When a manganese substitutional on cadmium (Mn$_\text{Cd}$) in wurtzite cadmium(II) selenide (P6$_{3}$mc) is calculated with hybrid DFT (HSE06), the d$_{min}$(Mn–Se), q = 0 is 2.56 Å and the magnitude of the Mn displacement from its lattice site for defect charge 0 is 0.01 Å.

We ran hybrid DFT (HSE06) on a manganese substitutional on bismuth (Mn$_\text{Bi}$) in rhombohedral dibismuth triselenide (remark: this charge state isn't settled) and found that its d$_{min}$(Mn–Se), q = -1 is 2.71 Å and its magnitude of the Mn displacement from its lattice site for defect charge -1 is 0.13 Å.